Computed values

NaFePO4 (space group Pnma) | r²SCAN+U | mean atoms-in-molecules (AIM) basin volume for Na: 7.9 Å3 | mean atoms-in-molecules (AIM) basin volume for Fe: 10.3 Å3 | mean atoms-in-molecules (AIM) basin volume for P: 2.8 Å3 | mean atoms-in-molecules (AIM) basin volume for O: 14.2 Å3
NaCrGe2Cl8 (space group P-1) | r²SCAN+U+rVV10 | mean atoms-in-molecules (AIM) basin volume for Na: 9.5 Å3 | mean atoms-in-molecules (AIM) basin volume for Cr: 9.2 Å3 | mean atoms-in-molecules (AIM) basin volume for Ge: 19.1 Å3 | mean atoms-in-molecules (AIM) basin volume for Cl: 29.4 Å3
Ba5InBr5 (space group C2/m) | r²SCAN+rVV10 | mean atoms-in-molecules (AIM) basin volume for Ba: 31.7 Å3 | mean atoms-in-molecules (AIM) basin volume for In: 62.0 Å3 | mean atoms-in-molecules (AIM) basin volume for Br: 45.4 Å3
YRuIn5 (space group P4/mmm) | r2SCAN | mean atoms-in-molecules (AIM) basin volume for Y: 16.9 Å3 | mean atoms-in-molecules (AIM) basin volume for Ru: 21.5 Å3 | mean atoms-in-molecules (AIM) basin volume for In: 24.3 Å3
Ca₅MnP₄ (space group Cm, monoclinic) | r2SCAN | mean atoms-in-molecules (AIM) basin volume for Ca: 14.9 Å3 | mean atoms-in-molecules (AIM) basin volume for Mn: 15.1 Å3 | mean atoms-in-molecules (AIM) basin volume for P: 38.2 Å3
BaZr4N6 (space group Cmcm) | r2SCAN | mean atoms-in-molecules (AIM) basin volume for Ba: 21.0 Å3 | mean atoms-in-molecules (AIM) basin volume for Zr: 11.2 Å3 | mean atoms-in-molecules (AIM) basin volume for N: 14.6 Å3
B₂GaMn₂ (space group Cmmm, orthorhombic) | r2SCAN | mean atoms-in-molecules (AIM) basin volume for Mn: 9.9 Å3 | mean atoms-in-molecules (AIM) basin volume for Ga: 13.5 Å3 | mean atoms-in-molecules (AIM) basin volume for B: 8.3 Å3
Ag₅Cl₁₂In (space group P1̄, triclinic) | r²SCAN+rVV10 | mean atoms-in-molecules (AIM) basin volume for Ag: 17.4 Å3 | mean atoms-in-molecules (AIM) basin volume for In: 13.5 Å3 | mean atoms-in-molecules (AIM) basin volume for Cl: 27.7 Å3
Cl₈Co₂SnTl (space group R3̄, rhombohedral) | r²SCAN+U+rVV10 | mean atoms-in-molecules (AIM) basin volume for Tl: 33.0 Å3 | mean atoms-in-molecules (AIM) basin volume for Co: 12.7 Å3 | mean atoms-in-molecules (AIM) basin volume for Sn: 16.5 Å3 | mean atoms-in-molecules (AIM) basin volume for Cl: 28.9 Å3
B₂GeNd₂O₈ (space group Pbcn, orthorhombic) | r2SCAN | mean atoms-in-molecules (AIM) basin volume for Nd: 16.0 Å3 | mean atoms-in-molecules (AIM) basin volume for Ge: 7.7 Å3 | mean atoms-in-molecules (AIM) basin volume for B: 1.2 Å3 | mean atoms-in-molecules (AIM) basin volume for O: 13.1 Å3
Cs6Si2OS6 (space group P21/c) | r²SCAN+rVV10 | mean atoms-in-molecules (AIM) basin volume for Cs: 37.8 Å3 | mean atoms-in-molecules (AIM) basin volume for Si: 4.9 Å3 | mean atoms-in-molecules (AIM) basin volume for O: 16.7 Å3 | mean atoms-in-molecules (AIM) basin volume for S: 36.9 Å3
InPdRhZn (space group F4̄3m, cubic) | r2SCAN | mean atoms-in-molecules (AIM) basin volume for Rh: 17.8 Å3 | mean atoms-in-molecules (AIM) basin volume for Pd: 17.1 Å3 | mean atoms-in-molecules (AIM) basin volume for Zn: 11.7 Å3 | mean atoms-in-molecules (AIM) basin volume for In: 14.5 Å3
NdZn₂ (space group Imma, orthorhombic) | r2SCAN | mean atoms-in-molecules (AIM) basin volume for Nd: 21.9 Å3 | mean atoms-in-molecules (AIM) basin volume for Zn: 20.7 Å3
Ge₃IrSc₃ (space group Cmcm, orthorhombic) | r2SCAN | mean atoms-in-molecules (AIM) basin volume for Sc: 11.7 Å3 | mean atoms-in-molecules (AIM) basin volume for Ir: 25.4 Å3 | mean atoms-in-molecules (AIM) basin volume for Ge: 21.9 Å3
Br₈CaCs₃K₃ (space group R3̄m, rhombohedral) | r²SCAN+rVV10 | mean atoms-in-molecules (AIM) basin volume for Cs: 39.4 Å3 | mean atoms-in-molecules (AIM) basin volume for K: 22.3 Å3 | mean atoms-in-molecules (AIM) basin volume for Ca: 14.0 Å3 | mean atoms-in-molecules (AIM) basin volume for Br: 45.3 Å3
CaIr2P2 (space group P3221) | r2SCAN | mean atoms-in-molecules (AIM) basin volume for Ca: 13.5 Å3 | mean atoms-in-molecules (AIM) basin volume for Ir: 21.5 Å3 | mean atoms-in-molecules (AIM) basin volume for P: 16.4 Å3